Computed values

Crystal; Method; Remark; Energy change on segregation from the lowest-energy site in bulk Ru (negative if energetically favourable) [eV]
H grain-boundary diffusion in the (20-21)[1-210] symmetric tilt GB of HCP Ru; RPBE; the same calculation in r2SCAN missed its lab check; -0.23